Mn2Ge [P6_3/mmc, #194] | r²SCAN | density of states within about 0.4 eV of the Fermi level 0.548 states/eV per atom | spin polarisation near the Fermi level -23.12 % | largest spin moment on one atom 3.465 μB
PbGeN6Br2 [Pm, #6] | SevenNet-l3i5 (machine-learned potential) | volume 19.5 Å³ per atom
BiSb3V4O16 [P2, #3] | r²SCAN | volume 13.2 Å³ per atom
In5GaP3As3 [Cm] | LC-ωPBE | computed widest gap near the Fermi level 5.688 eV | computed gap between filled and empty levels 5.688 eV
Y8Bi3SbTe4 [R-3m, #166], substitutional Br impurity at the Te site (site 1 of 2), on 1 of 8 sublattice sites | OFR2 | density of states within about 0.4 eV of the Fermi level 0.466 states/eV per atom
SrZnGa [Imm2, #44], (100) surface plane, thickness t = 9.2 Å | BEEF-vdW (remark: doubtful: it includes the strain energy of another functional's geometry) | surface energy 0.77 J/m²
Sc2WRh9 [P4/mmm], Nb substituting for W, 1 in 4 | PBEsol | substitution energy -0.87 eV
In3Ga2As2Sb3 [Imm2, #44], neutral Ga vacancy (site 1 of 2), pure-element reservoirs, 30-atom supercell | rev-vdW-DF2 (remark: doubtful: it includes the strain energy of another functional's geometry) | formation energy 2.14 eV
CuPS [Pnma, #62], substitutional Se impurity at the P site, on 1 of 8 sublattice sites | PET-OMat-S (machine-learned potential) | substitution energy 1.11 eV
Pd2P [Cmc21] | r²SCAN | density of states within about 0.4 eV of the Fermi level 0.339 states/eV per atom
Sc3Cu [Pnma, #62], (010) surface plane, thickness t = 13.0 Å | PBEsol | work function 3.17 eV
SC16 GaAs, (001) surface plane, thickness t = 10.4 Å | WC (remark: doubtful: it includes the strain energy of another functional's geometry) | surface energy 0.56 J/m² [measured: GaAs (zinc-blende, F-43m): surface energy = 0.86 J/m² ((110) face)]